Simulation summary

According to HSE06, KAl2TaO6 in C2/m, monoclinic has a calculated smallest direct gap of 4.55 eV.
According to r2SCAN+rVV10, Tl4SnTe3 in I4/mcm, tetragonal has a calculated smallest direct gap of 0.21 eV.
According to r2SCAN+U, SrTi3O4 in Ccc2, orthorhombic has a calculated smallest direct gap of 0.78 eV.
According to HSE06, rhombohedral PbZrO3 in R3c, rhombohedral has a calculated smallest direct gap of 4.13 eV.
According to HSE06+D3, Y2ZrGeSe6 in P-1 has a calculated smallest direct gap of 1.08 eV and a ρ of 5.80 g cm⁻³.
According to HSE06, BeB12N2 in R-3m, rhombohedral has a calculated smallest direct gap of 3.82 eV.
In experiments on Al0.5In0.5N (alloy, wurtzite, P63mc), the optical gap is 2.56 eV (film, sputtered on sapphire, degenerate n-type 10^20-10^21 cm-3, Burstein-Moss shifted). At the HSE06 level, InAlN2 in Pna21 shows a calculated smallest direct gap of 2.82 eV, a ρ of 5.58 g cm⁻³ and an E_hull (compound itself excluded from the hull) of 53 meV/atom.
At the HSE06 level, SrBC2 in Pnma, orthorhombic shows a calculated smallest direct gap of 1.55 eV.
At the HSE06 level, K8SrCaW4ReO20(AsO4) in P1, triclinic shows a calculated smallest direct gap of 4.32 eV, a ρ of 4.44 g cm⁻³ and an E_hull (compound itself excluded from the hull) of 32 meV/atom.
When AgInS2 (chalcopyrite, I-42d) is measured, the band gap is 1.9 eV (direct, at unspecified low temperature, electroreflectance). At the HSE06 level, AgInS2 in P3m1 shows a calculated smallest direct gap of 1.97 eV.
According to r2SCAN, W2SiO6 in C2/m has a calculated smallest direct gap of 1.91 eV.
At the r2SCAN+rVV10 level, ScTaO3S in Cm, monoclinic shows a calculated smallest direct gap of 2.65 eV.
According to HSE06, tetragonal TlInTe2 in I4/mcm, tetragonal has a calculated smallest direct gap of 1.08 eV.
According to HSE06, ZnSiO3 in C2/c, monoclinic has a calculated smallest direct gap of 4.90 eV.
According to r2SCAN+U, CoWO3(BO3) in P-3 has a calculated smallest direct gap of 2.35 eV.
According to r2SCAN, YCu2O4 in C2/c, monoclinic has a calculated smallest direct gap of 0.46 eV.
At the r2SCAN level, NaAuHfO3 in C2/m, monoclinic (non-spin-polarized) shows a calculated smallest direct gap of 2.82 eV.
According to r2SCAN+U, BaLaMnF7 in P2_12_12_1, orthorhombic has a calculated smallest direct gap of 4.96 eV.
According to r2SCAN+rVV10, SrC2 in Cmce, orthorhombic has a calculated smallest direct gap of 2.24 eV.
At the HSE06 level, ZnNi3O4 in Pm-3m shows a calculated smallest direct gap of 3.66 eV, a ρ of 6.85 g cm⁻³ and an E_hull (compound itself excluded from the hull) of 36 meV/atom.
In experiments on ZnO (P63mc), the band gap is 3.2 eV (bulk). At the HSE06 level, ZnO in I-43m shows a calculated smallest direct gap of 2.99 eV.
According to HSE06+D3, BCNF4 in Pnma, orthorhombic has a calculated smallest direct gap of 9.35 eV, a ρ of 2.03 g cm⁻³ and an E_hull (compound itself excluded from the hull) of 286 meV/atom.
At the HSE06 level, Cu3NiO5 in P-1, triclinic shows a calculated smallest direct gap of 1.15 eV and a ρ of 6.10 g cm⁻³.
According to HSE06, Ca2MgO3 in P-3m1, trigonal has a calculated smallest direct gap of 6.01 eV.
According to HSE06, ZnSO3·5H2O in P1, triclinic has a calculated smallest direct gap of 6.32 eV.
At the HSE06 level, CdTiN2 in I4_1/amd, tetragonal shows a calculated smallest direct gap of 1.81 eV.
According to r2SCAN, Ag2Mg2SiO5 in P2_1/m, monoclinic has a calculated smallest direct gap of 1.82 eV.
According to r2SCAN+U, Ni2CrRuO6 in R-3, rhombohedral has a calculated smallest direct gap of 0.78 eV.
At the HSE06 level, NaCuMn2Se3 in Cmcm, orthorhombic shows a calculated smallest direct gap of 1.65 eV.
At the HSE06 level, BeB2O4 in I-4, tetragonal shows a calculated smallest direct gap of 9.00 eV.
At the r2SCAN level, Ca3Mg2As2S2 in C2/m, monoclinic shows a calculated smallest direct gap of 1.84 eV.
According to r2SCAN, Au3GaO4 in C2 has a calculated smallest direct gap of 1.09 eV.